First-principles data

Q: What does r2SCAN give for a statistically disordered mixed crystal of LaY0.875In0.125O3 (#62)?
A: The formation energy per atom is -3.6 eV atom⁻¹.

Q: What does r2SCAN with HSE06 band edges give for B_O in sinoite (Si2ON2) (under the most favorable growth conditions for the defect) (remark: further charges may be stable)?
A: The defect formation energy at the valence band maximum (q = -3) is 20.84 eV.